First-principles data

r2SCAN ΔSCF on r2SCAN+rVV10 geometries predicts that a Si atom (bonded to 3 H and N) of intact adsorbed SiH3(NiPr2) on bare alpha-Al2O3 (0001) (coverage 0.73 per nm²) (remark: its lab check passed, but had no case like this; at best metastable, as a reacted form is lower) has a BE(Si 2p3/2) relative to E_vac of the surface prior to adsorption (single-line experimental calibration) of 106.39 eV.
RPBE//rev-vdW-DF2 predicts that the reaction Al(iPr-amd)I2* → Al(iPr-amd)I* + I* on Al-terminated θ-CuAl2(001) (iPr-amd: N,N'-diisopropylacetamidinate) (remark: this method puts whole depositions too far uphill) has a reaction energy with each species adsorbed separately of -0.65 eV.
DFT-HSE06 gives one H trapped in an O vacancy in amorphous InGaZnO4 (mean over 5 sites with 3 In + 1 Zn around the site) (remark: a learned potential made the glass; not checked against measurements; leaves out levels buried in the valence band; some of its traps are shallow in r2SCAN, and may ionise in a larger cell) an occupied Kohn–Sham defect level relative to the CBM, q = -1 of -0.55 eV.
optB88-vdW on rev-vdW-DF2 geometries gives an ordered monolayer of the phosphonic acid C12H27O3P (R-PO(OH)2 → RPO3H* + ½ H2, R = dodecyl) on unmodified copper (111) (3.64 molecules per nm², 1 per cell) (remark: not checked against measurements; noisy by about 0.05 eV) a substrate workfunction (WF) before SAM deposition of 5.08 eV.
ωB97M-V/C-PCM//B3LYP-D4 predicts that splitting of Si(OSiH3)2(CH3)–OSiH3 (a cluster mimicking low-k organosilica) at the Si–O bond by H3PO4 under aqueous conditions (3 further explicit waters, etchant at 1 mol/L, an alternative to the lowest path found, direct path with no adduct) (remark: this method missed its lab check) has a ΔG‡ at 25 °C (maximum rise in G from the reactants or any prior minimum) of 103.3 kJ mol⁻¹.
binary-encounter-Bethe (BEB) theory on Hartree-Fock orbitals with an ωB97M-V threshold gives gaseous MoO2(NEt2) (name: (diethylamido)dioxomolybdenum) (remark: not checked against measurements; Hartree-Fock's electronic state may differ from DFT's) a total electron ionization cross section at 10 eV of 0.161 Å², a total electron ionization cross section at 12 eV of 0.433 Å², a total electron ionization cross section at 15 eV of 1.48 Å², a total electron ionization cross section at 20 eV of 5.11 Å², a total electron ionization cross section at 30 eV of 11.0 Å² and a total electron ionization cross section at 50 eV of 16.5 Å².
B2GP-PLYP-D3(BJ)//ωB97X-D3(BJ) gives the gas-phase ion-pair formation e⁻ + AlClI → AlI⁺ + Cl⁻ + e⁻ (remark: not checked against measurements) a 0 K thermochemical limit for the reaction of 8.18 eV.
rev-vdW-DF2 predicts that the reaction Ru(Me-amd)2(CO)2(g) → Ru(s) + 2 CH3NC(CH3)NCH2(g) + 2 CO(g) + H2(g) (Me-amd: N,N'-dimethylacetamidinate) (remark: this method missed its lab check, putting depositions too far uphill) has a ΔE_elec of reaction of 4.64 eV, a ΔG at 200 °C with each gas at 1 bar of 1.40 eV, a ΔG at 300 °C with each gas at 1 bar of 0.82 eV and a ΔG at 400 °C with each gas at 1 bar of 0.25 eV.